We ran DFT (r2SCAN) on TaMoW₂ [P4/mmm, no. 123] and found that its volume per atom is 16.3 Å^3/atom.